Calculated properties

[harmonic transition-state theory on RPBE//rev-vdW-DF2] the reaction Sc(Me-amd)Cp2* → Sc(Me-amd)(Cp)* + (Cp)* on Al/Sc-terminated Al3Sc(111) precovered with 2.5 CH3CH(CH2)CH3 per nm², 2.03 nm² cell, Me-amd: N,N'-dimethylacetamidinate (remark: the barrier may be far too high, as the path may not begin at the reactant's lowest pose; the barrier may be far too high, as the top wasn't joined to the reactant; no saddle, as the path falls straight to the products; may be too fast, as any rise to the separated fragments isn't counted; the reactant is unbound in this method, so this means little): log10(kf/s⁻¹) at 200 °C = -7.4, log10(kf/s⁻¹) at 300 °C = -3.9, log10(kf/s⁻¹) at 400 °C = -1.5
[harmonic transition-state theory on RPBE//rev-vdW-DF2] the reaction Ru(CH2CHCH2)2(cod)* → Ru(cyclo[CCH2CH2CHCHCH2CH2CH])(CH2CHCH2)2* + H* on Ru(0001) precovered with 7.5 O per nm², 1.59 nm² cell, cod: 1,5-cyclooctadiene (remark: the barrier may be too high, as the path starts above the reactants' lowest state; may be too fast, as any rise to the separated fragments isn't counted; the reactant is unbound in this method, so this means little): log10(kf/s⁻¹) at 200 °C = -6.2, log10(kf/s⁻¹) at 300 °C = -2.9, log10(kf/s⁻¹) at 400 °C = -0.6